Calculated properties

* amorphous 1:3:2 indium-gallium-zinc oxide, Zn atom (bonded to 3 O; 3.23 Å from the defect) at interstitial H (charge -1; as a hydroxyl; nearest metals Ga at 2.4 Å, Ga at 2.7 Å, Ga at 2.7 Å, Zn at 2.7 Å and Zn at 2.7 Å): HSE06 on r²SCAN geometries (remark: such values missed their lab check; a learned potential made the glass; metals trap two of the electrons, and in HSE06 such forms are almost never as stable as charge +1; includes a lasting rearrangement of the glass) quadrupole coupling C_Q of ⁶⁷Zn 50.1 MHz
* Hf-doped wurtzite ZnO with Hf on 2.08% of cation sites and charge-compensating vacancies on 2.08% of cation sites, zero stress, one Zn46HfO48 SQS supercell, coherent switching path through the planar layered-hexagonal structure: r²SCAN+rVV10 (remark: this method missed its lab check; real films switch at far lower fields) intrinsic coercive field from the path's steepest slope (forward) 12.3 MV/cm, intrinsic coercive field from the path's steepest slope (backward) 12.4 MV/cm
* otherwise H-terminated Si(110), reaction Si(SiH3)4(g) → Si(SiH3)3* + SiH3* (dissociative adsorption) at two bonded surface atoms (bare Si and bare Si), cell area 1.25 nm²: rev-vdW-DF2//r²SCAN+rVV10 (remark: r2SCAN+rVV10 missed its lab check on barriers) activation barrier (from the adsorbed state) 0.59 eV, transition-state energy (relative to the separated reactants) -0.15 eV, reverse barrier 2.07 eV, overall barrier (largest rise from any state to a later one) 0.59 eV
* the reaction TiCpCl3* → Ti(cyclo[CCHCHCHCH])Cl3* + H* on Si-terminated C54-TiSi2(111) precovered with 5.1 I per nm², 1.36 nm² cell: optB88-vdW//rev-vdW-DF2 (remark: the same calculation in rev-vdW-DF2 missed its lab check on clean surfaces' barriers; the barrier may be too high, as the path starts above the reactants' lowest state; the surface itself rearranges; the layer rearranges into a higher form than its reference, and a lower one may exist) activation barrier from the adsorbed reactant 1.72 eV, energy of the transition state relative to the gas-phase reactant 0.96 eV, energy of the transition state less that on the clean surface, both relative to the gas 0.63 eV
* interstitial H atom near the interface of a GeO2 layer on Ge(110), 4.8 Å inside a-GeO2 from interface 2, O coordination number 1 (q = +1) and 1 (q = -1): HSE06 (remark: one site in one model; one charge is only metastable; the H stays a proton, with its electrons on the stack's own atoms; its depth differs with its charge; this method missed its lab check) transition level above valence band of amorphous GeO2 (+1/-1) 4.22 eV, transition level below conduction band of amorphous GeO2 (+1/-1) 0.96 eV
* low-cristobalite SiO2(101) carrying 4.9 single (Q³) SiOH groups per 100 Å², reaction La-O-H* + SiCl4 → La-O-SiCl3* + HCl (next cycle's ligand exchange; following O-H* + LaCp3 → O-La(C5H5)2* + CpH and then O-La(C5H5)2* + H2O → O-La(C5H5)(OH)* + CpH and then O-La(C5H5)(OH)* + H2O → O-La(OH)2* + CpH; the grafted La is bonded to two O and two OH of the surface), cell area 1.63 nm²: transition-state theory on HSE06-D3(BJ)//r²SCAN+rVV10 (remark: r2SCAN+rVV10 missed its lab check on barriers; a lower path may exist; the starting surface has a lower form) log10 of the rate constant of crossing the barrier in s⁻¹ (from an intermediate, 100 °C) 6.2, log10 of the rate constant of crossing the barrier in s⁻¹ (from an intermediate, 200 °C) 7.6, log10 of the rate constant of crossing the barrier in s⁻¹ (from an intermediate, 300 °C) 8.5, log10 of the rate constant of crossing the barrier in s⁻¹ (from an intermediate, 400 °C) 9.2
* fluorine-assisted activation H2* + F* → HF* + H* on Ru(0001) precovered with 11.8 F per nm², supercell area of 1.02 nm²: optB88-vdW//rev-vdW-DF2 (remark: the same calculation in rev-vdW-DF2 missed its lab check on clean surfaces' barriers; it binds differently on the clean surface) energy of the transition state less that on the clean surface, both relative to the gas 1.63 eV
* SiH3SiH2 at the Si-terminated (111) surface of CoSi2 precovered by 3.4 acac per nm², 1.49 nm² cell, acac: acetylacetonate: rev-vdW-DF2 (remark: the surface itself rearranges; the layer has a lower arrangement that the search missed) shortest bond from adsorbate Si to surface Si 2.35 Å, longest Si-H bond length within the adsorbate 1.52 Å, Si-Si bond length within the adsorbate 2.35 Å
* gaseous BBr2, name: boron dibromide: G0W0@ωB97X-D3(BJ)//ωB97X-D3(BJ) (remark: not checked against measurements) binding energy of occupied level 7 (counted from the highest, with levels of like energy grouped) 13.8 eV, binding energy of occupied level 8 (counted from the highest, with levels of like energy grouped) 14.1 eV, binding energy of occupied level 9 (counted from the highest, with levels of like energy grouped) 16.2 eV, binding energy of occupied level 10 (counted from the highest, with levels of like energy grouped) 16.8 eV, binding energy of occupied level 11 (counted from the highest, with levels of like energy grouped) 24.8 eV, binding energy of occupied level 12 (counted from the highest, with levels of like energy grouped) 25.6 eV
* cubic cobalt aluminide (CoAl) (space group Pm-3m, #221), under [221] uniaxial tensile stress: r2SCAN (remark: run without spin, though a magnetic state lies lower at the highest stress) transverse strain (along [1-10], at 15% tensile strain) -1.7 %
* ruthenium substituting for copper at the coincidence interface between Al-terminated θ-CuAl2(001) and Ta-terminated WC-type TaN(0001), substitutional at the most loosely packed Cu site, 1.08 nm² per solute, 3:15 supercell matching, rotation 15°, in-plane strain in TaN of 0.1% and -3.7%: r2SCAN (remark: not checked against measurements; an idealized interface, with no sites tried inside the TaN) segregation energy from a substitutional site in bulk CuAl2 (negative if bound) -0.45 eV
* rearranged form of amorphous Al2O3 with F, then modified (O replaced by 2 F: 0.9 per nm²), recoil ejection of AlF from the surface, AlF (bridging ligands included) given a 27.5 eV kick normal to and out of the surface, 3 Al-O, 1 Al-F and 1 F-Al bonds to the surface, Al lying 3.95 Å below the top atom, 1.11 nm² lateral cell, 0 K, one MD run: r²SCAN molecular dynamics (remark: a learned potential made the glass) rise of the AlF (at 56.03 fs) 3.54 Å, rise of the AlF (at 69.13 fs) 4.05 Å, rise of the AlF (at 82.38 fs) 4.52 Å, rise of the AlF (at 97.37 fs) 5.01 Å, rise of the AlF (at 114.3 fs) 5.54 Å
* cubic boron nitride (BN) (space group F-43m, #216), Mg replacing B next to Mg replacing B (Mg_B–Mg_B), most stable geometry for each charge state: HSE06 (remark: not checked against measurements) change in formation energy at a hydrostatic volume change of -1.5% (charge 0) 756 meV, change in formation energy at a hydrostatic volume change of +1.5% (charge 0) -742 meV, change in formation energy at -2% biaxial strain in the (001) plane in the most favourable orientation (charge 0) 1332 meV, change in formation energy at +2% biaxial strain in the (001) plane in the most favourable orientation (charge 0) -1692 meV, change in formation energy at -1% strain under uniaxial stress along [110] in the most favourable orientation (charge 0) 256 meV, change in formation energy at +1% strain under uniaxial stress along [110] in the most favourable orientation (charge 0) -455 meV
* hydroxylated m-HfO2(001) at a bridging OH coverage of 7.6 nm⁻², Cl atom (in Cl5Si2; bonded to Si, and to Hf of the surface; accepting an H bond from O) of the adsorbed product of the step O-H* + Si2Cl6 → O-Si(SiCl3)Cl2* + HCl (SiCl3 = trichlorosilyl), at a coverage of 0.95/nm²: r²SCAN ΔSCF on r²SCAN+rVV10 geometries (remark: not checked against measurements; the product may have lower forms) core-level Cl 2p3/2 binding-energy shift (relative to Cl bonded to Si in gaseous Si2Cl6) -2.54 eV, initial-state part of the Cl 2p3/2 shift (relative to Cl bonded to Si in gaseous Si2Cl6) -1.12 eV, final-state (screening) part of the Cl 2p3/2 shift (relative to Cl bonded to Si in gaseous Si2Cl6) -1.42 eV
* SiO2/Si0.75Ge0.25(110) system with the in-plane lattice parameter fixed to that of Si, O atom (bonded to 1 P at 1.61 Å and 1 Si at 1.63 Å with an angle of 152°; bonded to the added P; 1.8 Å into the amorphous SiO2 from the interface) at a Si dangling bond (backed by two O and one Si) with P in place of the Si (charge 0; 1.5 Å into the amorphous SiO2 from the interface) in a stack: PBEsol ΔSCF on HSE06 geometries (remark: atoms' shifts narrowly missed their lab check; one small model of the interface) core-level O 1s binding-energy shift (relative to the mean line inside the amorphous SiO2 without the defect) -0.57 eV, initial-state part of the O 1s shift (relative to the mean line inside the amorphous SiO2 without the defect) 0.42 eV, final-state (screening) part of the O 1s shift (relative to the mean line inside the amorphous SiO2 without the defect) -0.99 eV
* gas-phase dissociation NiH(dmamp) → NiH + dmamp, dmamp: 1-dimethylamino-2-methyl-2-propoxo: PBE0-D3(BJ)//ωB97X-D3(BJ) (remark: not checked against measurements) bond dissociation energy at 0 K 3.53 eV
* cubic MgSe8Zn7 (space group F-43m, #216), Pt replacing Zn (Pt_Zn), alloy with ordered site occupancy, 4b crystallographic site with 4 adjacent selenium atoms, 2.47 Å away on average: HSE06 distance from the Pt atom to its nearest neighbour, Se (charge +1) 2.48 Å, displacement of the Pt atom from the lattice site (charge +1) 0.03 Å, distance from the Pt atom to its nearest neighbour, Se (charge 0) 2.50 Å, displacement of the Pt atom from the lattice site (charge 0) 0.17 Å, distance from the Pt atom to its nearest neighbour, Se (charge -1) 2.50 Å, displacement of the Pt atom from the lattice site (charge -1) 0.13 Å
* amorphous 3:2:1 indium-gallium-zinc oxide, Zn atom (bonded to 4 O; 3.21 Å from the defect) at an O vacancy holding one H (charge -1; as H on metal; the missing O was bonded to 1 In, 1 Ga and 1 Zn; nearest metals In at 1.7 Å, Ga at 1.8 Å, Ga at 2.7 Å, Ga at 3.1 Å and In at 3.7 Å): r2SCAN (remark: not checked against measurements; a learned potential made the glass; metals trap two of the electrons, and in HSE06 such forms are almost never as stable as charge +1; includes a lasting rearrangement of the glass; without the cell's charged background, about 0.2 eV higher per unit of positive charge; with the core hole its sign may differ) initial-state Zn 1s binding-energy shift (relative to its element's mean in the defect-free film) -0.49 eV, initial-state Zn 1s binding-energy shift (relative to the same atom without the defect) -0.79 eV
* Ni(CO)3 adsorbed on the Si-terminated NiSi2(111) surface pre-covered by 15.6 Ni nm⁻², supercell area of 1.15 nm²: RPBE//rev-vdW-DF2 (remark: the same calculation in rev-vdW-DF2 missed its lab check on clean surfaces; it binds differently on the clean surface) change in adsorption energy from the clean surface (positive if weaker) -1.65 eV
* NH3-facilitated water attack on cluster-modeled SiGe (SiH(OH)2-GeH3) with Si-Ge bond rupture in an aqueous medium, 3 extra explicit H2O, [etchant] = 1 M, associative pathway: LC-ωPBE-D3(BJ)/SMD//B3LYP-D4 (remark: this method missed its lab check; the change with temperature is unreliable; ωB97M-V's barriers for Ge and SiGe are far above those from measured etch rates) log10 of the Eyring rate per bond in s⁻¹ (80 °C, 1 mol/L of etchant) 3.6
* HCOOH* → COOH* + H* on Cp-precovered Mo(321) (2.4 Cp/nm²), supercell area of 1.67 nm²: RPBE//rev-vdW-DF2 (remark: not checked against measurements; the layer has a lower arrangement that the search missed) reaction energy (each species adsorbed separately) -0.41 eV
* Al(CH3)2 adsorbed on an Al/Ni-terminated NiAl(110) slab already carrying 3.0 Me-amd per nm², 1.64 nm² cell, Me-amd: N,N'-dimethylacetamidinate: rev-vdW-DF2 (remark: this method missed its lab check on clean surfaces) formation energy (against Al(s), CH4(g) and H2(g)) 0.64 eV
* unsupported 6-cation-layer (010) slab cleaved from ferroelectric o-HfO2 (Pca21), polar axis c, 2×1 cell, bare, doped with 1 Ti for Hf per 53 Å² cell, dopants in the outermost cation layer at the face with the higher vacuum level before doping: PBEsol on r²SCAN+rVV10 geometries (remark: not checked against measurements) solution energy (taking up rutile TiO2 and giving off monoclinic HfO2) -0.661 eV per Ti, change on doping in the vacuum-level step (face with the higher vacuum level before doping minus face with the lower vacuum level before doping) -0.19 eV
* non-crystalline Ga-Zn oxide of metal composition Ga:Zn = 1:1, O atom (bonded to 2 Ga and 1 Zn at 1.87 to 1.99 Å), pristine, quenched model 6: LAK on r²SCAN geometries (remark: such values missed their lab check; a learned potential made the glass) quadrupole coupling C_Q of ¹⁷O 5.55 MHz
* Ca_ad on free-standing ML 2H-WSe2: rev-vdW-DF2 (remark: not checked against measurements) binding energy of the free neutral atom to the sheet (positive if bound) 0.89 eV
* clean Cu(111) surface, C atom (in CH3; bonded to 3 H, and to 3 Cu of the surface) of the adsorbed product of the step NMe2* → NMe* + CH3* (earlier: NMe2 is adsorbed alone), at a coverage of 1.14/nm²: r²SCAN ΔSCF on r²SCAN+rVV10 geometries (remark: not checked against measurements; the product may have lower forms) core-level C 1s binding-energy shift (relative to C bonded to 3 H and N in gaseous HNMe2, after adding the adsorbate-free surface's work function) -2.87 eV, initial-state part of the C 1s shift (relative to C bonded to 3 H and N in gaseous HNMe2, after adding the adsorbate-free surface's work function) 0.87 eV, final-state (screening) part of the C 1s shift (relative to C bonded to 3 H and N in gaseous HNMe2, after adding the adsorbate-free surface's work function) -3.74 eV
* O* + NH2* → OH* + NH* on Al-terminated Ni2Al3(10-11): harmonic transition-state theory on RPBE//rev-vdW-DF2 log10 of the forward rate constant in s⁻¹ (200 °C, per site at unit coverages) 1.1, log10 of the forward rate constant in s⁻¹ (300 °C, per site at unit coverages) 3.2, log10 of the forward rate constant in s⁻¹ (400 °C, per site at unit coverages) 4.6, log10 of the backward rate constant in s⁻¹ (300 °C, per site at unit coverages) 8.8
* non-crystalline In-Zn oxide of metal composition In:Zn = 1:5, Zn atom (with a share of the trapped electrons; neighbours O at 1.96, 1.96 and 2.13 Å; nearest metal In at 2.61 Å; 4.0 Å from the defect) at interstitial H (charge -1; as a hydroxyl; nearest metals Zn at 2.3 Å, Zn at 2.3 Å, Zn at 2.5 Å, Zn at 2.5 Å and In at 2.6 Å): HSE06 on r²SCAN geometries (remark: such values missed their lab check; a learned potential made the glass; it may ionize in a larger cell; metals trap two of the electrons, and in HSE06 such forms are almost never as stable as charge +1) quadrupole coupling C_Q of ⁶⁷Zn 18.2 MHz, field-gradient asymmetry η 0.62
* beta-gallium(III) oxide (space group C2/m, #12), Ca replacing Ga next to Li replacing Ga (Ca_Ga–Li_Ga), most stable geometry for each charge state: DD-r²SCAN (remark: the supercell may bias an open shell's anisotropy; not checked against measurements) lowest principal value of the elastic dipole (positive if it expands the crystal) (charge -2, Fermi level at the valence band top) 10.0 eV, middle principal value of the elastic dipole (positive if it expands the crystal) (charge -2, Fermi level at the valence band top) 16.0 eV, highest principal value of the elastic dipole (positive if it expands the crystal) (charge -2, Fermi level at the valence band top) 20.6 eV
* the aqueous cleavage of the Si-Si bond of SiH3-SiH3 (a cluster model of silicon) by NH2O⁻, 3 further explicit waters, etchant at 1 mol/L, associative path: ωB97M-V/C-PCM//B3LYP-D4 (remark: this method missed its lab check; in ωB97M-V/SMD it lies below a neighboring minimum, so is no barrier from that side; the vibrations don't confirm a saddle) Gibbs energy of the second transition state relative to the separated reactants (Si-O forms and Si-Si breaks, 25 °C) 31.8 kJ/mol
* anatase-phase TiO2 (space group I41/amd) with 0.781% of the O atoms replaced by F (4.6×10²⁰ cm⁻³), neutral dopants arranged periodically, fixed undoped r2SCAN cell, without spin-orbit interaction: LAK on r²SCAN geometries (remark: not checked against measurements) Fermi level above the conduction band edge (undoped host with as many electrons in rigid bands) 0.206 eV, density of states at the Fermi level (undoped host with as many electrons in rigid bands) 3.7e+21 per eV per cm³
* protonolysis reaction PtF6(g) + CH3CH2OH(g) → Pt(CH3CH2O)F5(g) + HF(g): ωB97M-V//ωB97X-D3(BJ) Eckart tunneling factor at the highest transition state (100 °C) 1, Eckart tunneling factor at the highest transition state (200 °C) 1, Eckart tunneling factor at the highest transition state (300 °C) 1, Eckart tunneling factor at the highest transition state (400 °C) 1